DFT results

rVV10 predicts that Hf4S3Se4Te (P3m1) has a density of states within about 0.4 eV of the Fermi level of 0.218 states/eV per atom.
r2SCAN predicts that the (11-20) BaSiF6 surface (R-3m, No. 166) (t_film = 7.2 Å) has an electron affinity of 1.0 eV.
LDA predicts that germanium at the tin position in Mg6GaSn (P4/mmm, No. 123) (1 of 8 replaced) (remark: doubtful: it includes the strain energy of another functional's geometry) has a substitution energy of 0.2 eV.
r2SCAN+SOC gives Sc3NiAu2 (P4/mmm) a density of states within about 0.4 eV of the Fermi level of 0.696 states/eV per atom.
OFR2 predicts that the neutral hydrogen interstitial in Sr2CuSi (R3m, No. 160) (28-atom simulation cell) has a density of states within about 0.4 eV of the Fermi level of 0.603 states/eV per atom.
SOGGA gives ZrTiTe3 (P21/m, No. 11) a volume of 25 Å³ per atom.
HSE06 predicts that HfPdAgIn (F-43m, No. 216) has a density of states within about 0.4 eV of the Fermi level of 0.307 states/eV per atom.
PBEsol predicts that Ti4RuPd (P4/mmm) has a bulk modulus of 167 GPa.
HSE06 predicts that a neutral Sr vacancy in SrTaNO2 (P4mm) (30-atom cell) has a largest spin moment on one atom of 0.506 μB.
HSE06 predicts that lead at the boron position (4-fold site) in MgB4 (Pnma, No. 62) (1 of 32 replaced) (remark: doubtful: it includes the strain energy of another functional's geometry) has a substitution energy of 6.5 eV.
HSE06 gives lead at the antimony position in Sc2Ti2BiSb (I4mm, No. 107) (1 of 5 replaced) a density of states within about 0.4 eV of the Fermi level of 0.856 states/eV per atom.
PBEsol predicts that Ni8Ge (I4/mmm, No. 139) has a density of states within about 0.4 eV of the Fermi level of 1.436 states/eV per atom and a largest spin moment on one atom of 0.348 μB.
MACE-MPA-0 (machine-learned potential) predicts that the (010) ordered LiTe0.5S1.5 surface (P21/c, No. 14) (t_film = 17.0 Å) has a surface energy of 0.3 J/m².
r2SCAN gives LiSrZnF6 (P312) a volume of 13 Å³ per atom.
PET-MAD-S 1.6 (machine-learned potential) gives lead at the aluminum position (site 1 of 3) in Ag4Al3 (I4mm, No. 107) (1 of 15 replaced) a substitution energy of 1.0 eV.
OFR2 predicts that aluminum at the zinc position (next to 4 Ca and 4 Sr) in ordered Sr0.5Ca1.5Zn (P4mm, No. 99) (1 of 8 replaced) has a density of states within about 0.4 eV of the Fermi level of 0.814 states/eV per atom.
r2SCAN gives Re substituting for Cu in LaCuO3 (R-3c) (1 in 8) (remark: doubtful: a missing or small moment may come from starting with too little spin, or none) a density of states within about 0.4 eV of the Fermi level of 0.195 states/eV per atom.
r2SCAN predicts that K4Ta3BiO12 (Im-3m, No. 229) (remark: doubtful) has a hole mass (harmonic mean over directions) of 1.483 m_e.
PBEsol predicts that the (100) surface of Zr2AlSi2 (Immm) (7.7 Å film) has a density of states within about 0.2 eV of the Fermi level of 0.565 states/eV per atom.
r2SCAN gives Cu2PtNiAl4 (P4/mmm, No. 123) an energy of formation of -0.6 eV per atom.
WC gives V6AlSn (Pm-3, No. 200) a density of states within about 0.4 eV of the Fermi level of 1.427 states/eV per atom.
mBEEF gives In substituting for Si (3-fold site) in Yb3Si5 (P31m) (1 in 15) (remark: doubtful) a density of states within about 0.4 eV of the Fermi level of 0.377 states/eV per atom.
PBEsol predicts that Sn2Si4CGe5 (R3, No. 146) has an energy of formation of 0.2 eV per atom.
HSE06 predicts that lutetium at the tin position in fluorite-type PtSn2 (Fm-3m, No. 225) (1 of 16 replaced) has a substitution energy of -2.0 eV.